First-principles data

Formula	System	Theory	Remark	Result
clean AlN(10-10)	reaction Zn (adatom) + Al (top layer) → Zn (top layer) + Al (adatom) (incorporation of an adatom), 1.23 nm² cell	RPBE//r2SCAN+rVV10	not checked against measurements	incorporation energy (negative if favourable) 1.66 eV
gaseous cod	name: 1,5-cyclooctadiene	CCSD(T)//ωB97X-D3(BJ)	-	vertical ionization energy 9.19 eV; adiabatic ionization energy 8.75 eV